Simulation summary

Q: What does LAK on r²SCAN geometries give for an O atom (bonded to 1 In and 2 Ga; 2.35 Å from the defect) at interstitial H (charge -1; as a hydroxyl; nearest metals In at 2.4 Å, Ga at 2.5 Å, Ga at 2.7 Å, In at 2.8 Å and In at 2.8 Å) in amorphous multicomponent oxide with In, Ga and Zn cations in a mole ratio of 1:4:1 (remark: such values missed their lab check; a learned potential made the glass; metals trap two of the electrons, and in HSE06 such forms are almost never as stable as charge +1; includes a lasting rearrangement of the glass)?
A: The quadrupole coupling C_Q of ¹⁷O is 4.46 MHz.

Task: estimate the LAK on r²SCAN geometries result for an O atom (bonded to 2 In and 1 Ga; to 1 In and 2 Ga without the defect; 2.62 Å from the defect) at interstitial H (charge +1; as a hydroxyl; nearest metals In at 2.5 Å, In at 2.6 Å, In at 2.7 Å, Ga at 2.8 Å and Ga at 2.8 Å) in amorphous In-Ga mixed oxide with a molar In-to-Ga ratio of 1:1 (remark: such values missed their lab check; a learned potential made the glass; includes a lasting rearrangement of the glass).
Answer: quadrupole coupling C_Q of ¹⁷O 4.78 MHz